Within DFT-r2SCAN, LuYAl2O6 in #164 is found to have a calculated direct gap E_g,dir of 4.782 eV.
Hg2Mg2SeSTe2 in #25 was studied in HSE06+D3(BJ), where its calculated direct gap E_g,dir equals 1.331 eV.